DFT results

Formula	Symmetry	Case	Functional	ΔEf [eV]
Zn3P2S8	P-4n2	neutral sulfur monovacancy (VS), site 8i at 0.03 0.24 0.37, S-rich	DFT (r2SCAN)	1.51
Hf2ZrCu6	P6/mmm	neutral Zr vacancy, Zr-rich	DFT (r2SCAN)	2.76
Y6Ge3SeS2	C2/m	neutral selenium monovacancy (VSe), Se-rich	DFT (r2SCAN)	4.89
Ba2CaPd3O6 (barium calcium palladium oxide)	Fmmm	neutral palladium monovacancy (VPd), site 16n at 0.16 0 0.15, Pd-rich	DFT (r2SCAN)	1.71
BiTeO4	C2	neutral oxygen monovacancy (VO), site 4c at 0.07 0.77 0.41, O-rich	DFT (r2SCAN)	1.80
L12 lanthanum tristannide	-	neutral tin monovacancy (VSn), Sn-rich	DFT (r2SCAN)	0.48
LaIr2Si2	P4/nmm	neutral La vacancy, La-rich	DFT (r2SCAN)	4.57
Sn5Se7	C2/m	neutral Sn vacancy, site 4i at 0.33 0 0.18, Sn-rich	r2SCAN+rVV10	1.09
ZrNb3O6	R-3	neutral Nb vacancy, Nb-rich	DFT (r2SCAN)	4.25
Pu(HPO3)2	P-3m1	neutral O vacancy, O-rich	r2SCAN+rVV10	4.66
intermetallic Dy3Ni6Al2	Im-3m	neutral nickel monovacancy (VNi), Ni-rich	DFT (r2SCAN)	1.81
LaNbO3(TeO3)	P-1	neutral O vacancy, site 2i at 0.0 0.1 0.79, O-rich	DFT (r2SCAN)	3.15